r2SCAN gives the B interstitial in Ba2CaO3 in P-3m1 (remark: may include the filling of a band) a binding energy of one added B atom of -1.61 eV.
r2SCAN predicts that the (111) surface of PrBeN in Cmcm has a surface energy of 0.98 J/m2.
r2SCAN predicts that Hf6PtBi2 in P-62m has an energy of formation of -0.45 eV/atom.
r2SCAN predicts that the (310) surface of La3SnC in Pm-3m (remark: perhaps lowered by a distortion) has a surface energy of 0.91 J/m2.
HSE06 gives Lu(SeO3)F in P21/c a net moment of 0.00 μB/atom.
TASK gives YAlTeO6 in P-31c a computed excess of the least direct gap over the band gap in TASK of 0.10 eV.
r2SCAN predicts that Ti6AuSn in Pm-3 has a shear modulus of 75 GPa and a Young's modulus of 189 GPa.
HSE06 predicts that CuTi2O5 in C2/c has a computed least direct gap of 3.54 eV, a density of 4.71 g/cm³ and an energy above competing phases of 56 meV/atom.